DFT results

crystal; symmetry; system; method; result
NiSe; -; film with its surfaces parallel to the (11-20) planes, thickness t ≈ 10 Å; PBEsol; "lattice constant a 3.288 Å; lattice constant b 6.086 Å; mean distance to the nearest neighbour 2.318 Å; height between the outermost atoms 8.431 Å"
Cs2FN; Imm2; -; PBEsol; "lattice constant a 3.703 Å; lattice constant b 7.479 Å; lattice constant c 7.331 Å; density 4.889 g/cm³; mean distance to the nearest neighbour 2.846 Å; shortest distance between two atoms 2.832 Å"